Within ωB97M-V/C-PCM//B3LYP-D4, Ge–Si bond cleavage in Ge(SiH3)(OH)2-SiH3 (a cluster model of SiGe) by OH⁻ in aqueous solution (explicit solvation by 6 further H2O, 1 mol dm⁻³ etchant, by an associative mechanism) (remark: this method missed its lab check; the change with temperature is unreliable; ωB97M-V's barriers for Ge and SiGe are far above those from measured etch rates) is found to have a base-10 logarithm of the per-bond Eyring rate in s⁻¹ at 80 °C and an etchant concentration of 1 mol L⁻¹ of 1.8.

Within r2SCAN-D4/SMD//B3LYP-D4, the cleavage of the Ge–O bond by H3PO4 in water for the Ge(OH)3-OSiH3 cluster model of oxidized SiGe (1 additional explicit water molecule(s), etchant 1 mol/L, associative pathway) (remark: this method missed its lab check; the change with temperature is unreliable) is found to have a base-10 logarithm of the per-bond Eyring rate in s⁻¹ at 80 °C and an etchant concentration of 1 mol L⁻¹ of 6.1 and a base-10 logarithm of the per-bond Eyring rate in s⁻¹ at 160 °C and an etchant concentration of 1 mol L⁻¹ of 5.5.